DFT results

BaAg2Se2 in P-3m1 by HSE06 → volumetric mass density 6.313 g/cc, mean nearest-neighbour distance 2.865 Å, lattice parameter a 4.557 Å, unit-cell edge length c 7.473 Å, average distance from the Ba site to its 6 nearest neighbors 3.252 Å